First-principles data

According to r²SCAN, Sn at the Σ5 twist boundary on the (001) plane of bcc Mo (1.01 solute atoms per nm²) (remark: this method missed its lab check) has a most negative segregation energy among the sites, from the most stable site in bulk Mo (negative = attractive) of -0.72 eV.

According to RPBE on rescaled r²SCAN geometries, a free-standing 1.47 nm diameter [100] nanowire of OsAl (space group Pm-3m) (38 atoms per repeat, as Al19Os19) (remark: functionals differ widely on its moments) has a max. site magnetic moment of 0.37 μ_B, a min. on-site moment μ_min (negative if antiparallel to μ_max) of -0.03 μ_B and a net total of the atom-resolved magnetic moments (38-atom cell) of 1.47 μ_B.

According to GGA-PBEsol, diffusion of the Mo_Pt-V_Pt complex in face-centered cubic Pt (path: the lowest for long-range travel) (remark: an unconfirmed saddle; this method missed its lab check) has a lowest eigenvalue of the saddle-point elastic dipole tensor relative to the orientation-averaged ground state (positive for lattice expansion) of 1.2 eV, a middle eigenvalue of ΔP = P_saddle − ⟨P_ground state⟩, with ⟨ ⟩ the average over orientations (positive for lattice expansion) of 4.0 eV and a largest principal value of the saddle-point elastic dipole tensor relative to the orientationally averaged ground-state dipole tensor (positive for lattice expansion) of 13.3 eV.

According to TASK, oxygen interstitial close to the amorphous HfO2/amorphous In2O3 interface (0.0 Å into the amorphous HfO2 from interface 1, bonded to 1 Hf + 2 O at charge +2, bonded to 2 Hf + 1 In at charge -2) (remark: one site in one model; shallow levels aren't counted) has a stable charge state at the VBM of amorphous In2O3 of 1 e and a charge state of lowest formation energy at the conduction band minimum of amorphous In2O3 of -2 e.

According to HSE06-D3(BJ)//r²SCAN+rVV10, the reaction C2H5* + H* → C2H6(g) (recombinative desorption) at two bonded surface atoms (Ga-C2H5 and P-H) on otherwise pristine GaP(110) surface (1.25 nm² cell) (remark: r2SCAN+rVV10 missed its lab check on barriers; a higher saddle may lie on the way) has a barrier height ΔE‡ of 1.82 eV and an E(TS) − E(adsorbed products) of 1.92 eV.

According to r²SCAN molecular dynamics, one impact of a neutral 50 eV Ar atom on initially bare Si(100), with buckled dimers (p(2×2)), after adding 10.2 Cl per nm² (incident along the normal, aimed at a point 0.1 Å from the middle of the widest gap between the top atoms, on a line that passes 0.29 Å from Cl 1.1 Å below the top and 0.60 Å from Si 3.0 Å below the top, slab at 0 K, depths below the host's highest atom, negative above it) (remark: one trajectory, not a mean) has a kinetic energy (KE) of the substrate atoms at a simulation time of 35.3 fs of 42.56 eV, a kinetic energy (KE) of the substrate atoms at a simulation time of 52.4 fs of 31.99 eV, a kinetic energy (KE) of the substrate atoms at a simulation time of 123.2 fs of 19.52 eV, a kinetic energy (KE) of the substrate atoms at a simulation time of 206.6 fs of 11.66 eV, a kinetic energy (KE) of the substrate atoms at a simulation time of 290.3 fs of 10.28 eV and a kinetic energy (KE) of the substrate atoms at a simulation time of 374.3 fs of 8.72 eV.

According to r²SCAN, an interstitial chlorine atom in RuO2 (space group P42/mnm) (most stable site, Cl takes a site of O and pushes that atom out, Cl next to 3 Ru and 8 O, host O displaced off the lattice sites, Cl taken from HCl with release of H2) (remark: not checked against measurements; run without spin, though r2SCAN would give the crystal moments) has a solution energy without ZPE correction of 6.14 eV and an E_sol (with ZPE) of 6.15 eV.

According to TASK on r²SCAN geometries, ZnO (P63mc) with V on 1.39% of the Zn sites (5.9×10²⁰ cm⁻³) (periodic array of neutral dopants, at the undoped r2SCAN lattice, no spin-orbit coupling) (remark: the same calculation in HSE06 missed its lab check) has a calculated energy gap change of the dopant-free host with an equal number of excess electrons in a homogeneous neutralizing background of -0.029 eV, a shift of the absorption edge to higher energy in the dopant-free host with the same number of extra electrons in jellium of 0.857 eV, a m*_opt (undoped host + jellium, same electron concentration) of 0.397 m0 and an unscreened plasma frequency of the undoped host with the same number of electrons in a jellium background of 1.43 eV.

At the HSE level, a defect pair of a nitrogen atom occupying an oxygen lattice site and a nitrogen atom occupying an oxygen lattice site in rutile SnO2 (space group P42/mnm) (charge +2, spin 1, about C1 symmetry) shows a net spin magnetization summed over all N sites of 1.64 electrons, a net spin magnetization summed over all O sites of 0.23 electrons and a net spin magnetization summed over all Sn sites of 0.13 electrons.

According to r²SCAN+rVV10, C2H6 on clean Pd(111) (coverage 0.95 per nm², intact) has a shortest adsorbate–surface H–Pd distance of 2.22 Å, a largest change in C-H bond length on adsorption of 0.017 Å and a largest-magnitude change in C-C bond length on adsorption (signed) of -0.003 Å.

According to HSE06 ΔSCF on r²SCAN geometries, a hydroxyl's O at an O vacancy holding two H (charge +2) in Ga2O3 (amorphous) (remark: a learned potential made the glass; without the cell's charged background, about 0.2 eV higher per unit of positive charge) has an avg. ΔBE(O 1s) (8 sites, vs. mean O BE of the defect-free film) of 1.42 eV, an O 1s core-level binding energy shift relative to the O average in the defect-free film (minimum over 8 sites) of 0.74 eV and an O 1s core-level shift (CLS) from the mean O 1s BE of the defect-free film, maximum across 8 sites of 2.11 eV.

At the RPBE//rev-vdW-DF2 level, the reaction 3 MoH2Cp2(g) + SiCl4(g) + 14 H2(g) → Mo3Si(s) + 15 C2H4(g) + 4 HCl(g) (remark: this method missed its lab check, putting depositions too far uphill) shows a ΔE_elec of reaction of -1.47 eV, a thermodynamic driving force as ΔG of reaction at 200 °C, each gas at 1 bar of -2.86 eV, a thermodynamic driving force as ΔG of reaction at 300 °C, each gas at 1 bar of -3.55 eV and a thermodynamic driving force as ΔG of reaction at 400 °C, each gas at 1 bar of -4.18 eV.